First-principles data

the gas-phase dissociation MoCl2(PMe3)2 → MoCl2(PMe3) + PMe3 | ωB97M-V//ωB97X-D3(BJ) (remark: not checked against measurements; a ground state's spin is unsure) | dissociation energy at 0 K 1.49 eV
Ge vacancy near the SiO2/strained Si0.75Ge0.25(001) interface (in-plane lattice parameter of Si), 7.7 Å into the Si0.75Ge0.25 from interface 1, at a site bonded to 1 Ge + 3 Si, Fermi level at the VBM of Si0.75Ge0.25, against Ge | r2SCAN meta-GGA (remark: one site in one model; not converged with the cell's size; not checked against measurements) | formation energy of the -1 charge state 3.84 eV | formation energy of the -2 charge state 4.29 eV
gaseous Te(vinyl)2, name: divinyltellurium | B2GP-PLYP-D3(BJ)//ωB97X-D3(BJ) (remark: not checked against measurements) | vertical ionization energy 7.73 eV | adiabatic ionisation potential (AIP) 7.60 eV
ZrF4 (β polymorph), (100) surface, reaction Zr* + 4 F* → Zr vacancy + ZrF4(g) at a top Zr atom (originally bonded to 6 F), 1.54 nm² cell | RPBE//r2SCAN+rVV10 (remark: not checked against measurements) | etch product desorption energy 0.65 eV
V_O defect in amorphous In-Ga-Zn oxide, In/Ga/Zn = 1/3/6, 154-atom sample no. 3, Fermi level at the conduction band minimum, against ½O2 | DD-PBE0 (remark: a learned potential made the glass; not checked against measurements; the highest saddle's energy is only estimated) | ΔEf(min) + ΔEm(long-range) for charge state +2 5.47 eV
bare Mo(110) slab, reaction Ru(EtCp)2 → Ru(EtCp)* + EtCp* (Ru(EtCp)2 = bis(ethylcyclopentadienyl)ruthenium) at a full inhibitor layer of butanethiol (bound by BuSH → C4H9S* + ½ H2; 5.9 per nm²), less one molecule per cell,, 1.54 nm² cell | optB88-vdW//r2SCAN+rVV10 (remark: not checked against measurements; from a constrained structure, not a true saddle; the inhibitors move aside, over an unknown barrier; the top may be a constrained point on the way into the layer) | transition-state energy referenced to the reactants at infinite separation 2.65 eV | ΔE‡ shift of the TS level by the inhibitor (inhibited − uninhibited, best site on each) 4.83 eV
dissociation step *CNH → *NH + *C on the (100) facet of CoSi terminated by both Co and Si | RPBE//rev-vdW-DF2 (remark: not checked against measurements; the surface itself rearranges) | energy of reaction with all species adsorbed separately 1.34 eV
amorphous SiO2 surface carrying 4.1 × 10¹⁴ OH/cm², band of the bend of OH bonded to Si (mixed with the Si-O stretch of OH bonded to Si; motion of the slab's own bonds; the 4th highest in wavenumber of 4 such; one mode per cell) at the reacting site after the step O-H* + O-MoCl4* → (O)2MoCl3* + HCl (earlier: MoCl5 binds at O-H and loses Cl as HCl), 1.5 nm² cell | rev-vdW-DF2 (remark: such values missed their lab check in r2SCAN+rVV10; one small patch, and a learned potential made the glass; the product may have lower forms) | harmonic wavenumber 869 cm-1
bare Ru(0001) slab, reaction [C2H3O2]* + Ti(NMe2)4 → NMe2* + [C2H3O2]Ti(NMe2)3* (Ti(NMe2)4 = tetrakis(dimethylamido)titanium) at a full inhibitor layer of acetic acid (bound by AcOH → C2H3O2* + ½ H2; 7.6 per nm²), 1.57 nm² cell, gas at 10 Pa | transition-state theory on rev-vdW-DF2//r2SCAN+rVV10 (remark: not checked against measurements; a surface atom is drawn up, over an unknown barrier; from a constrained structure, not a true saddle; its electronic state is in doubt; with estimated vibrations) | log10(k/s⁻¹) from the adsorbed state at 250 °C -51.7
unsupported (101) nanosheet comprising 7 cationic layers of orthorhombic Pca21-ZrO2, polar axis c, bare | LDA on r2SCAN+rVV10 geometries (remark: not checked against measurements) | energy of the parent bulk crystal relative to the bulk monoclinic (P21/c) phase 40.1 meV per cation
vapor-phase conversion of GaF3 and BCl3 into GaClF2 and BCl2F by exchange of ligands | r2SCAN-D4//ωB97X-D3(BJ) (remark: not checked against measurements) | 298 K reaction enthalpy -94.7 kJ mol⁻¹
bond scission of SbCl⁺ in vacuum leading to separated Sb⁺ and Cl | ωB97M-V//ωB97X-D3(BJ) (remark: not checked against measurements; an atom's spin-orbit lowering may be too small) | E_diss at 0 K 3.39 eV
V_O defect in amorphous In-Ga-Zn oxide, In/Ga/Zn = 4/1/1, mean over O sites bonded to 1 In + 1 Ga + 1 Zn | r2SCAN meta-GGA (remark: a learned potential made the glass; not checked against measurements) | relative site energy versus the average O site (q = +2) 0.30 eV
gas-phase dipolar dissociation e⁻ + HfH → Hf⁺ + H⁻ + e⁻ | CCSD(T)//ωB97X-D3(BJ) (remark: not checked against measurements; includes a large, rough spin-orbit shift; an atom's spin-orbit lowering may be too small) | thermochemical threshold at 0 K 8.51 eV
4H-SiC(0001) (rest of the surface covered with H), reaction CH3* + H* → CH2* + H2(g) (elimination from an adsorbed fragment; the group's H leaves with the other site's H, and its C atom bonds to that site) at two neighbouring top atoms (Si-CH3 and Si-H), 0.98 nm² cell | HSE06-D3(BJ)//r2SCAN+rVV10 with a ωB97M-V cluster correction (remark: not checked against measurements) | reaction energy ΔE with the products at infinite separation 2.77 eV | reaction energy (to the adsorbed products, before desorption) 2.71 eV | energy cost of releasing the product molecule from the surface into the gas phase 0.06 eV
gaseous MoF5(SMe)⁺, doublet, cation of: pentafluoro(methanethiolato)molybdenum | ωB97X-D3(BJ) | maximum Hirshfeld net spin (α − β) at any one fluorine centre 0.01 | Hirshfeld spin population on the methanethiolato ligand 0.97
transition state of the gas-phase reaction Mo(cyclo[CH2CHCHCHCHCHCH])(CO)2 + C6H5OH → MoH(cyclo[CH2CHCHCHCHCHCH])(OC6H5)(CO)2, singlet path; second reactant: a molecular model of a phenolic hydroxyl; surface modeled: an oxidised carbon mask, or a resist | ωB97X-D3(BJ) | magnitude of the imaginary wavenumber 1128 cm-1 | internuclear distance R(C–H) of the additional bond between the two reactant fragments 1.78 Å | C-H MBO (additional reactant–reactant bond) 0.12 | Hirshfeld charge of the first reactant fragment 0.23 e
amorphous InGaZnO4 with 6.9 OH per nm², C atom (in CH3O; bonded to 3 H and O) of reacted MeOH (split into CH3O (on Ga) and H (on O)), coverage 0.86 per nm² | HSE06 ΔSCF on r2SCAN+rVV10 geometries (remark: its lab check passed, but had no case like this; one small patch, and a learned potential made the glass; the surface is metastable, as it has a lower form; other products may be lower) | C 1s core-level binding energy (CLBE, from the surface's pre-adsorption vacuum level, aligned to one measured peak) 291.07 eV
monoclinic hafnium(IV) oxide, Si_Hf-H_i, charge -1, C1 symmetry, local vibrational mode: the highest of 6, mainly a stretch of Si-H | HSE06 at r2SCAN's lattice | harmonic wavenumber 2735 cm-1
product complex of the gas-phase ligand exchange Cu(dmap)2 + Si2H6 → CuH(dmap) + CH3N(CH3)CH2CH(CH3)OSiH2SiH3, doublet; dmap: 1-dimethylamino-2-propoxide | ωB97X-D3(BJ) | copper–oxygen distance for the bond that the reaction cleaves 2.02 Å | Cu-O Mayer bond order (bond broken by the reaction) 0.32 | silicon–hydrogen distance for the bond that the reaction cleaves 4.30 Å | Si-H Mayer bond order (bond broken by the reaction) 0.00 | Cu–H distance (bond formed in the reaction) 1.53 Å | MBO of the Cu–H bond that forms in the reaction 0.96
gaseous SiCl2(NH3)⁻, doublet, in loosely held pieces, anion of: amminedichlorosilicon | ωB97X-D3(BJ) | Hirshfeld charge on Si -0.25 e | net charge on each Cl atom from Hirshfeld population analysis -0.33 e | Hirshfeld atomic spin population of silicon 0.81 | Hirshfeld Nα − Nβ for each Cl atom 0.08
elemental silicon-I, N_Si-V_Si, charge 0, Cs symmetry | HSE06 at r2SCAN's lattice | average N–Si bond length (3 bonds of the defect N, 64-site supercell, single k-point) 1.836 Å
vacant O site near the junction of Si4O5N2 with the (001) surface of Si, 0.3 Å into the amorphous Si4O5N2 from interface 1, at a site bonded to 2 Si | TASK (remark: one site in one model; shallow levels aren't counted) | stable defect charge state q from VBM to CBM of Si 0.00 e
BSc3Tl [Pm-3m, no. 221], r2SCAN structure | r2SCAN + Boltzmann transport with a constant mean free path (remark: this method missed its lab check) | ordinary Hall coefficient for ωcτ ≪ 1 at 295 K (RH < 0 for electrons) 5.79 ×10⁻¹⁰ m³/C